Computed values

Al3Ru2 [I4/mmm], Os2Al3-type, (010)[100] shear, other stress components relaxed
functional: RPBE
remark: past the first instability in r2SCAN
shear force per unit deformed area at 24.5% shear strain: 21.7 GPa
shear force per unit deformed area at 28% shear strain: 23.2 GPa
shear force per unit deformed area at 30.3% shear strain: 23.6 GPa
shear force per unit deformed area at 31.5% shear strain: 23.6 GPa
shear force per unit deformed area at 32.4% shear strain: 23.3 GPa
shear force per unit deformed area at 33.2% shear strain: 17.7 GPa

a free-standing (100) film of 6 cation layers cut from rutile (P42/mnm) GeO2, 2×2 cell, with 3 H2O taken up on each face per 51 Å² cell
functional: r2SCAN+rVV10
remark: not checked against measurements; sensitive to the arrangement of H
absolute vacuum-level difference between the two surfaces: 0.00 eV
IP − IP_bare (each from the bulk valence band edge and averaged over both faces): -1.86 eV

step CH3CH(CH3)OH* → CH3CH(CH2)OH* + H* on COD-precovered Ru(0001) (1.3 COD/nm²), 1.59 nm² cell, cod: 1,5-cyclooctadiene
functional: harmonic transition-state theory on optB88-vdW//rev-vdW-DF2
remark: the same calculation in rev-vdW-DF2 missed its lab check on clean surfaces' barriers; may be too fast, as any rise to the separated fragments isn't counted
decadic logarithm of the forward rate coefficient in s⁻¹ at 200 °C: 4.7
decadic logarithm of the forward rate coefficient in s⁻¹ at 300 °C: 6.0
decadic logarithm of the forward rate coefficient in s⁻¹ at 400 °C: 6.9

one Cs interstitial in porous carbon-doped oxide (SiCOH) with a methyl-to-Si ratio of 2/3, +1 charge state, Fermi level at the middle of the gap, averaged over supercells using the most stable site in each
functional: r2SCAN+rVV10 on r2SCAN geometries
remark: not checked against measurements; the glass is a bond-switching model
solution energy relative to bulk Cs: -2.21 eV
solution energy relative to a free Cs atom: -2.98 eV

F at the Se site of monolayer SnSe in its puckered, phosphorene-type phase (free-standing)
functional: rev-vdW-DF2
remark: a carrier spreads over the cell; its spin or shape changed in this method; not checked against measurements
E_form (neutral, F2(g) and Se(s) reservoirs): -1.67 eV

Mg-W co-doped h-BN-like GaN (12.5% Mg, 4.17% W of cation sites), constrained to be planar, σ = 0, single SQS configuration, Ga40Mg6W2N48
functional: r²SCAN
remark: not checked against measurements
unit-cell edge length a: 3.344 Å
lattice constant c: 4.676 Å

amorphous indium gallium zinc oxide with an atomic ratio of In:Ga:Zn = 2:1:3, metal with a share of the trapped electrons at interstitial H (charge -1; with two electrons trapped on metals)
functional: LAK ΔSCF on r2SCAN geometries
remark: not checked against measurements; a learned potential made the glass; without the cell's charged background, about 0.2 eV higher per unit of positive charge; some sites may ionize in a larger cell; most sites include a lasting rearrangement of the glass; most sites are probably less stable than at charge +1
mean shift in Ga 2p core-electron binding energy (ΔCEBE) across 5 sites where the atom is gallium, measured from that element's average in the defect-free film: -0.45 eV
minimum Ga 2p core-level shift (CLS) across 5 Ga sites, referenced to the mean Ga binding energy in the defect-free film: -0.79 eV
Eb(Ga 2p, highest of 5 Ga sites) − Eb(Ga 2p, defect-free film mean): -0.30 eV

amorphous In-Ga-Zn oxide (In:Ga:Zn = 4:1:1), In atom (neighbours O at 2.13, 2.14, 2.14, 2.17 and 2.21 Å; nearest metal In at 3.00 Å; 2.62 Å from the defect) at an O vacancy holding one H (charge 0; as H on metal; the missing O was bonded to 3 In; nearest metals Ga at 2.0 Å, In at 2.3 Å, In at 2.3 Å, In at 2.6 Å and In at 3.7 Å)
functional: r²SCAN
remark: a learned potential made the glass; the structure isn't a minimum in HSE06; it may ionize in a larger cell; this form is never the stable one in HSE06
s-like net spin within the atom's PAW radius: 0.004 electrons
p-electron spin moment of the atom within its PAW sphere: 0.005 electrons
d-projected spin population within the atomic PAW sphere: 0.003 electrons

amorphous Ga-Zn oxide (Ga:Zn = 1:2), Zn atom (bonded to 3 O and 1 H; to 4 O without the defect; 1.95 Å from the defect) at an O vacancy holding two H (charge +2; as one H on metal and a hydroxyl; the missing O was bonded to 1 Ga and 3 Zn; nearest metals Ga at 1.7 Å, Zn at 2.1 Å, Zn at 2.3 Å, Zn at 2.9 Å and Ga at 3.4 Å)
functional: r²SCAN
remark: such values missed their lab check; a learned potential made the glass
nuclear quadrupole coupling constant C_Q of ⁶⁷Zn: 38.8 MHz
asymmetry parameter η of the electric field gradient tensor: 0.55

splitting of the silicon model compound SiH(SiH3)2-SiH3 at the Si-Si bond by the OH⁻ anion in water, 3 extra explicit H2O, [etchant] = 1 M, associative pathway
functional: DLPNO-CCSD(T)/CBS//B3LYP-D4 plus ωB97M-V/SMD solvation
remark: this method missed its lab check; the change with temperature is unreliable
log10 of the Eyring rate constant per bond (s⁻¹) at 80 °C and 1 M etchant: 2.0

a-Ga-Zn-O (cation ratio Ga:Zn = 5:1), O atom (bonded to 3 Ga at 1.85 to 2.06 Å) (the lower in coupling of 2 such), defect-free, melt-quenched sample 6
functional: r2SCAN with semicore states
remark: such values missed their lab check; a learned potential made the glass
C_Q (e²qQ/h) of ¹⁷O: 4.53 MHz

freestanding anatase-phase (I41/amd) TiO2 nanosheet with (101) faces and 6 cation layers, 2×1 cell with bare faces: 2 Lu substituted for Ti, 1 V_O, 39 Å² cell, dopant layer = 2nd cation layer from the surface
functional: LDA on r2SCAN+rVV10 geometries
remark: the same calculation in r2SCAN+rVV10 missed its lab check
E_seg(Lu) vs. slab center, negative means segregation is favored: 0.023 eV per Lu

monoclinic ZrO2 [P21/c], Co on Zr's site, charge -1, spin 2, about C1 symmetry, nucleus: O with 3 Zr at 2.11 to 2.21 Å and 1 Co at 2.33 Å, 2.33 Å from the atom with the most spin
functional: HSE06
atomic p spin population ρp (PAW sphere): 0.036 electrons

a free-standing (101) film of 5 cation layers cut from tetragonal (P42/nmc) HfO2, indexed on a 3.6 × 3.6 × 5.2 Å cell, with 4 × (O added as a peroxide) on each face per 45 Å² cell
functional: r2SCAN+rVV10
remark: not checked against measurements; it may have no barrier to the lower form; only metastable
distance between cation planes 1 and 2, counting inward from the surface (average of top and bottom faces): 3.093 Å
distance between cation planes 2 and 3, counting inward from the surface (average of top and bottom faces): 2.958 Å

gas-phase reaction SiH2I2 + HBr → SiH2BrI + HI
functional: transition-state theory with Eckart tunneling on PBE0-D3(BJ)//ωB97X-D3(BJ)
remark: the same calculation in ωB97M-V missed its lab check on rates
log₁₀[k∞(100 °C)/(cm³ molec⁻¹ s⁻¹)]: -31.1
log₁₀[k∞(200 °C)/(cm³ molec⁻¹ s⁻¹)]: -27.3
log₁₀[k∞(300 °C)/(cm³ molec⁻¹ s⁻¹)]: -24.7
log₁₀[k∞(400 °C)/(cm³ molec⁻¹ s⁻¹)]: -22.9

vacuum-separated Hf0.5Zr0.5O2 (011) slab containing 8 cation layers and constructed from the monoclinic structure (space group P21/c), Hf/Zr alternating plane by plane, coverage of 3 added O (as peroxide) per 38 Å² on each face
functional: r2SCAN+rVV10
remark: not checked against measurements
longitudinal surface stress along the 5.11 Å edge of the surface cell (negative if compressive): -1.64 N/m
diagonal component of the surface stress tensor perpendicular to the 5.11 Å lattice vector (tension taken as positive): 0.99 N/m
absolute in-plane shear surface stress parallel to the 5.11 Å cell edge: 0.55 N/m